Calculated properties

crystal  case  theory  remark  avg. bond distance for Mg [Å]  shortest bond distance involving magnesium [Å]  effective coordination number (ECoN) of Mg  maximum deviation of magnesium from its ideal crystallographic position [Å]  avg. bond distance for Zn [Å]  shortest bond distance involving zinc [Å]
(110)-stacked superlattice of MgO and ZnO, both in the sodium chloride structure  2 and 2 cation planes in turn, stress-free, space group Pmmn  r²SCAN+rVV10  not checked against measurements  2.096  2.090  6  0.00  2.127  2.110